DFT (r2SCAN) gives Y4Ir3Ga16 in P4/mmm an electrons per atom (filled shells, Ga 4p) of 2.0 and a band centre from the Fermi level (filled shells, Ga 4p) of -3.61 eV.
r2SCAN+rVV10 predicts that C13H19Cl2NO in P-1 has an electrons per atom (filled shells, C 2p) of 2.9, a band centre from the valence band top (filled shells, C 2p) of -4.54 eV, an electrons per atom (filled shells, H 1s) of 0.7, a band centre from the valence band top (filled shells, H 1s) of -4.85 eV, an electrons per atom (filled shells, O 2p) of 4.6 and a band centre from the valence band top (filled shells, O 2p) of -3.30 eV.
DFT (r2SCAN) gives Bi2Cu2O2TeSe in P4mm an electrons per atom (filled shells, Se 4p) of 4.9 and a band centre from the valence band top (filled shells, Se 4p) of -3.68 eV.
DFT (r2SCAN) gives CaLaCu2 in P21/m an electrons per atom (filled shells, La 5d) of 2.7, a band centre from the Fermi level (filled shells, La 5d) of -1.73 eV, an electrons per atom (filled shells, La 4f) of 0.1, a band centre from the Fermi level (filled shells, La 4f) of -1.76 eV, an electrons per atom (filled shells, Cu 3d) of 9.7 and a band centre from the Fermi level (filled shells, Cu 3d) of -3.17 eV.
r2SCAN+rVV10 predicts that SrLaAsTe in R3m has an electrons per atom (filled shells, La 5d) of 1.9, an electrons per atom (filled shells, La 4f) of 0.2, a band centre from the valence band top (filled shells, La 4f) of -0.85 eV, an electrons per atom (filled shells, As 4s) of 1.6, a band centre from the valence band top (filled shells, As 4s) of -8.99 eV and an electrons per atom (filled shells, As 4p) of 4.4.
r2SCAN+U+rVV10 predicts that CdMn2Br6 in C2/m has an electrons per atom (filled shells, Cd 4d) of 10, a band centre from the valence band top (filled shells, Cd 4d) of -7.53 eV, an electrons per atom (filled shells, Mn 3d) of 5.2, a band centre from the valence band top (filled shells, Mn 3d) of -3.21 eV, an electrons per atom (filled shells, Br 4p) of 5.6 and a band centre from the valence band top (filled shells, Br 4p) of -2.09 eV.
DFT (r2SCAN) gives HfCuGa2 in Cmcm an electrons per atom (filled shells, Ga 4p) of 2.4 and a band centre from the Fermi level (filled shells, Ga 4p) of -3.86 eV.
DFT (r2SCAN) predicts that Y4ZrIr5 in P4/mmm has an electrons per atom (filled shells, Y 4d) of 2.1, a band centre from the Fermi level (filled shells, Y 4d) of -2.86 eV, an electrons per atom (filled shells, Zr 4d) of 2.9, a band centre from the Fermi level (filled shells, Zr 4d) of -3.61 eV, an electrons per atom (filled shells, Ir 5d) of 8.1 and a band centre from the Fermi level (filled shells, Ir 5d) of -2.71 eV.
DFT (r2SCAN) gives Ca2Rh2Cd in Immm an electrons per atom (filled shells, Rh 4d) of 8.9, a band centre from the Fermi level (filled shells, Rh 4d) of -1.70 eV, an electrons per atom (filled shells, Cd 4d) of 10 and a band centre from the Fermi level (filled shells, Cd 4d) of -8.75 eV.
DFT (r2SCAN) gives Ca2TiPt4Si3 in P-4m2 an electrons per atom (filled shells, Ti 3d) of 2.9, a band centre from the Fermi level (filled shells, Ti 3d) of -2.34 eV, an electrons per atom (filled shells, Pt 5d) of 9.0, a band centre from the Fermi level (filled shells, Pt 5d) of -4.36 eV, an electrons per atom (filled shells, Si 3p) of 3.2 and a band centre from the Fermi level (filled shells, Si 3p) of -3.92 eV.
r2SCAN+rVV10 gives C10H10FeN12O2 in P21/c an electrons per atom (filled shells, N 2p) of 3.2, a band centre from the valence band top (filled shells, N 2p) of -5.29 eV, an electrons per atom (filled shells, H 1s) of 0.5 and a band centre from the valence band top (filled shells, H 1s) of -7.53 eV.
DFT (r2SCAN) predicts that K3Tl3RuO8 in C2/m has an electrons per atom (filled shells, K 3p) of 5.9, a band centre from the Fermi level (filled shells, K 3p) of -13.64 eV, an electrons per atom (filled shells, Tl 6s) of 0.9, a band centre from the Fermi level (filled shells, Tl 6s) of -6.17 eV, an electrons per atom (filled shells, Tl 6p) of 0.7 and a band centre from the Fermi level (filled shells, Tl 6p) of -4.22 eV.